indium germanate (Fd-3m), point defect Li(Ge), 1 out of 8 by BEEF-vdW (remark: doubtful: it includes the strain energy of another functional's geometry) → ΔE_sub 5.2 eV
Hg2Zn4S3Se3 (P3m1), point defect Cd(Hg) (site 2 of 2), 1 out of 8 by BEEF-vdW → ΔE_sub -1.3 eV
Ba4O3 (P-43m), point defect Ca(Ba), 1 out of 16 by DFT (PBEsol) → ΔE_sub -0.2 eV
Sc2Ge (P4/nmm), point defect Sn(Ge), 1 out of 8 by r2SCAN+SOC → ΔE_sub 0.5 eV
Be4FeSi (F-43m), Re substituting for Fe, 1 in 8 by DFT (PBEsol) → ΔE_sub 0.8 eV
silver tetracyanoborate (P-43m), point defect Cu(Ag), 1 out of 4 by DFT (r2SCAN) → ΔE_sub -0.9 eV
TaMoSiC3 (P3m1), point defect N(C) (next to 3 Mo and 1 Ta), 1 out of 12 by r2SCAN+SOC → ΔE_sub -1.5 eV
Sr2Pt3Sn (R-3m), point defect La(Sr), 1 out of 8 by DFT-LDA (remark: doubtful: it includes the strain energy of another functional's geometry) → ΔE_sub -0.4 eV
Sc5Hf3N8 (R-3m), point defect P(N) (next to 3 Hf and 3 Sc), 1 out of 16 by DFT (PBEsol) → ΔE_sub 3.7 eV
V6IrNi (Pm-3), point defect Au(Ir), 1 out of 4 by DFT-LDA (remark: doubtful: it includes the strain energy of another functional's geometry) → ΔE_sub 1.8 eV
Ti4Si2CN (P-3m1), point defect Ga(Si), 1 out of 8 by MS-B86bl (remark: doubtful: it includes the strain energy of another functional's geometry) → ΔE_sub -0.1 eV
MoIrSi (Pnma), As substituting for Si, 1 in 8 by OFR2 (remark: doubtful: it includes the strain energy of another functional's geometry) → ΔE_sub 1.2 eV
MgZn3S4 (P-43m), point defect Bi(S), 1 out of 16 by DFT (PBEsol) → ΔE_sub 3.9 eV
WMo3Se6Te2 (Cm), point defect Br(Se) (site 6 of 6), 1 out of 12 by SevenNet-0+D3(BJ) (machine-learned potential) → ΔE_sub 0.4 eV
Na5InS4 (P2_1/m), point defect Sn(In), 1 out of 4 by DFT-LDA (remark: doubtful: it includes the strain energy of another functional's geometry) → ΔE_sub 1.2 eV
WC-type HfS (P-6m2), P substituting for S, 1 in 18 by PET-OMat-S (machine-learned potential) → ΔE_sub 0.3 eV
Ca3La3Sn4 (Amm2), point defect Y(La) (site 1 of 2), 1 out of 9 by DFT (r2SCAN) → ΔE_sub 0.3 eV
Ge7S2Se2Te3 (Cm), point defect Ga(Ge) (site 6 of 7), 1 out of 28 by DFT (r2SCAN) → ΔE_sub -0.1 eV
YRh2Ga2 (Cmme), point defect In(Ga) (4-fold site), 1 out of 12 by DFT (r2SCAN) → ΔE_sub 0.6 eV
W4MoS6Te4, Br substituting for S (site 2 of 6) in a sheet, 1 in 18 by PET-OMat-S (machine-learned potential) → ΔE_sub 1.0 eV
W2SnS4Se2 (P1), As substituting for S (site 4 of 4), 1 in 16 by N12 (remark: doubtful: it includes the strain energy of another functional's geometry) → ΔE_sub 1.2 eV
Pd5Sn (R32), point defect Au(Pd) (next to 10 Pd and 2 Sn), 1 out of 20 by PET-OMat-S (machine-learned potential) → ΔE_sub 0.1 eV
B2 WMo, point defect Nb(W), 1 out of 16 by DFT (r2SCAN) (remark: doubtful) → ΔE_sub -0.5 eV
Y2CoZn (Fm-3m), point defect Ni(Co), 1 out of 8 by DFT-LDA (remark: doubtful: it includes the strain energy of another functional's geometry) → ΔE_sub -0.5 eV
orthorhombic perovskite lead zirconate (Pbam), point defect P(O) (site 5 of 5), 1 out of 24 by mBEEF (remark: doubtful: it includes the strain energy of another functional's geometry) → ΔE_sub 5.7 eV
fcc rhodium, point defect Al(Rh), 1 out of 27 by PET-OMAD-S (machine-learned potential) → ΔE_sub -1.7 eV
L12 Fe3Ga, point defect Bi(Ga), 1 out of 8 by r2SCAN+rVV10 → ΔE_sub 2.5 eV
Cd5SSeTe3 (P1), point defect In(Cd) (next to 1 S, 2 Se and 1 Te), 1 out of 15 by DFT (PBEsol) → ΔE_sub 0.8 eV
L12 VCo3, point defect Al(V), 1 out of 8 by optB86b-vdW (remark: doubtful: it includes the strain energy of another functional's geometry) → ΔE_sub -0.1 eV
magnesium orthosilicate (P-3m1), point defect Ru(Mg) (site 1 of 2), 1 out of 8 by DFT (r2SCAN) → ΔE_sub 6.2 eV
Hf2PtS6 (P-3m1), point defect I(S) (site 3 of 3), 1 out of 24 by PET-OMat-S+D3(BJ) (machine-learned potential) → ΔE_sub 0.8 eV
EuAgP (P63/mmc), Bi substituting for P, 1 in 8 by hybrid DFT (HSE06) (remark: doubtful: it includes the strain energy of another functional's geometry) → ΔE_sub 0.9 eV